formula  space group  system  theory  remark  result  observed
YC  Cmcm  -  r2SCAN+rVV10  -  volume 17.9 Å³/atom  -
LiGaTe2  Pna21  -  HSE06  -  volume 30.2 Å³/atom  -
Nb7Ge3  I4/mcm  -  r²SCAN  -  energy of formation -0.35 eV/atom  -
AgTiO(PO4)  C2/c  spin polarisation off  r2SCAN+rVV10  -  theoretical least direct gap 1.85 eV  -
(010)-oriented CuSbSe2 surface  Cmc21  -  r²SCAN  -  ionization energy 4.29 eV  CuSbSe2 (Pnma): ionisation energy = 4.88 eV (hydrazine solution-processed film)
Th2Se3  Pnma  -  r²SCAN  -  shear modulus 40 GPa; Young's modulus 102 GPa  -
RhZrSbSe5  P63mc  -  r2SCAN+rVV10  the magnetic order is undecided  net moment 0.02 μB/atom  -
Er2TiS5  Pbam  -  r2SCAN+rVV10  -  density 5.86 g/cm³; energy above competing phases 57 meV/atom; states at Fermi level 0.02 per eV per atom  -